Computed values

ZnIn2SiN4 [I-42m] was studied in r2SCAN, where its shear modulus μ equals 79 GPa and its Young's modulus equals 206 GPa. Within PBEsol, tetragonal Ag1 Ni1 Ti4 [No. 123] is found to have a shear modulus μ of 57 GPa and a Young's modulus of 151 GPa. tetragonal Cr1 Pt12 Ti3 [No. 123] was studied in r2SCAN, where its shear modulus μ equals 110 GPa and its Young's modulus equals 288 GPa. Within r2SCAN, triclinic Al8 Fe1 O28 Si7 [No. 1] is found to have a shear modulus μ of 79 GPa and a Young's modulus of 198 GPa. Within r2SCAN, tetragonal Mg1 Pd1 Zn2 [No. 139] is found to have a shear modulus μ of 44 GPa and a Young's modulus of 115 GPa. Within r2SCAN, Zr3BN [Cmcm] is found to have a shear modulus μ of 92 GPa and a Young's modulus of 236 GPa. Within r2SCAN, L21 Ru₂VSi is found to have a shear modulus μ of 149 GPa and a Young's modulus of 378 GPa. Within r2SCAN, hexagonal Au2 Nb1 [No. 191] is found to have a shear modulus μ of 70 GPa and a Young's modulus of 187 GPa. Within r2SCAN+U+rVV10, cubic Mn1 O4 Rh2 [No. 227] is found to have a shear modulus μ of 48 GPa and a Young's modulus of 134 GPa. hexagonal C2 Ga1 Hf3 [No. 194] was studied in r2SCAN, where its shear modulus μ equals 131 GPa and its Young's modulus equals 312 GPa. Within r2SCAN, orthorhombic Si6 Ta1 Ti2 [No. 21] is found to have a shear modulus μ of 144 GPa and a Young's modulus of 336 GPa. Mg2VO3 [P-3m1] was studied in r2SCAN+U, where its shear modulus μ equals 125 GPa and its Young's modulus equals 303 GPa. ScZr5N4 [C2/m] was studied in r2SCAN, where its shear modulus μ equals 103 GPa and its Young's modulus equals 259 GPa. Within r2SCAN+U, triclinic Mo2 O13 V4 [No. 1] is found to have a shear modulus μ of 49 GPa and a Young's modulus of 119 GPa. orthorhombic Mo3 Pd5 [No. 25] was studied in r2SCAN, where its shear modulus μ equals 77 GPa and its Young's modulus equals 206 GPa. Within r2SCAN+rVV10, CdSbO3 [R3] is found to have a shear modulus μ of 27 GPa and a Young's modulus of 76 GPa.